First-principles data

trigonal cadmium pertechnetate (CdTc<sub>2</sub>O<sub>8</sub>) [P-3m1, trigonal] / optB86b-vdW / density: 4.22 g/cm³ / energy above competing phases: -108 meV/atom
rhombohedral In<sub>2</sub>SeS [R3m, rhombohedral] / r2SCAN / density: 4.86 g/cm³ / energy above competing phases: 7 meV/atom / cohesive energy: 3.26 eV/atom
monoclinic Cu<sub>2</sub>CdSiSe<sub>3</sub>S [Cm, monoclinic] / r2SCAN / density: 5.18 g/cm³ / energy above competing phases: 7 meV/atom / cohesive energy: 3.52 eV/atom
Y2Zr6N7 [Fm-3m] / PBEsol / density: 6.88 g/cm³ / energy above competing phases: 37 meV/atom / states at Fermi level: 0.31 per eV per atom
rhombohedral Cd<sub>2</sub>Sn<sub>2</sub>Sb<sub>3</sub> [R-3m, rhombohedral] / rev-vdW-DF2 / density: 6.91 g/cm³ / energy above competing phases: 41 meV/atom / states at Fermi level: 0.41 per eV per atom
trigonal Ta<sub>3</sub>V<sub>6</sub>WGe<sub>2</sub> [P3m1, trigonal] / PBEsol / density: 11.32 g/cm³ / energy above competing phases: 54 meV/atom / states at Fermi level: 1.01 per eV per atom
B2 LuCu / PBEsol / density: 10.68 g/cm³ / energy above competing phases: -50 meV/atom / states at Fermi level: 0.47 per eV per atom
ScZrN2 [P63/mmc] / r²SCAN+rVV10 / density: 5.86 g/cm³ / energy above competing phases: 67 meV/atom / cohesive energy: 7.06 eV/atom / states at Fermi level: 0.23 per eV per atom
BeS [P63mc] / r2SCAN / density: 2.35 g/cm³ / energy above competing phases: -1222 meV/atom / cohesive energy: 4.59 eV/atom [experiment: BeS (F-43m): cohesive energy = 824 kJ/mol (heats of formation); BeS (ZnS type, F-43m): density = 2.36 g/cm³]
tetragonal manganese germanium nitride (MnGeN<sub>2</sub>) [I-42d, tetragonal] / r2SCAN / density: 5.49 g/cm³ / energy above competing phases: -43 meV/atom / cohesive energy: 4.56 eV/atom [experiment: MnGeN2 (MgGeN2 type, orthorhombic, Pna21): density = 5.388 g/cm³ (calculated from unit cell)]
orthorhombic LaAlN<sub>2</sub> [Pna2<sub>1</sub>, orthorhombic] / r2SCAN / density: 5.37 g/cm³ / energy above competing phases: 124 meV/atom / cohesive energy: 5.75 eV/atom
MgZnO2 [P3m1] / r2SCAN / density: 4.28 g/cm³ / energy above competing phases: 53 meV/atom / cohesive energy: 4.47 eV/atom